Calculated properties

Formula  Case  Method  Remark  Reaction barrier with respect to the adsorbed initial state [eV]  E(TS) − E(separated reactants) [eV]  Ea,rev (from adsorbed products) [eV]
α-cristobalite SiO2(101) with 4.9 single silanols per nm²  reaction O-BH2* + H2O → O-BH(OH)* + H2 (co-reactant's ligand exchange; following O-H* + BH3 → O-BH2* + H2; the grafted B is bonded to one O of the surface), 1.63 nm² cell  HSE06-D3(BJ)//r2SCAN+rVV10 with a CCSD(T) cluster correction  r2SCAN+rVV10 missed its lab check on barriers  1.03  0.21  1.57